{"formula": "amorphous oxide of In and Ga in the atomic ratio 1:5", "case": "Ga atom (with a share of the trapped electrons; neighbours O at 1.96, 2.01, 2.02 and 2.11 Å; nearest metal Ga at 2.45 Å; 3.15 Å from the defect) at interstitial H (charge -1; as a hydroxyl; nearest metals Ga at 2.3 Å, Ga at 2.8 Å, Ga at 2.8 Å, Ga at 2.8 Å and Ga at 3.2 Å)", "xc": "r²SCAN", "remark": "such values missed their lab check; a learned potential made the glass; the structure isn't a minimum in HSE06; metals trap two of the electrons, and in HSE06 such forms are almost never as stable as charge +1", "⁷¹Ga quadrupole coupling constant (C_Q) [MHz]": -30.1, "EFG tensor asymmetry": 0.65}
{"formula": "the reaction SiH3CH3* → CH3* + SiH3* on Si-terminated tetragonal MoSi2(112) precovered with 12.1 O per nm²", "case": "1.24 nm² cell", "xc": "harmonic transition-state theory on rev-vdW-DF2", "remark": "this method missed its lab check on clean surfaces' barriers; the layer has a lower arrangement that the search missed; the surface itself rearranges; may include a further rebuilding of the surface; only an estimate, as no saddle converged", "log10(sr) at 300 °C, with sr the reactive sticking coefficient without blocking by the layer": -11.7}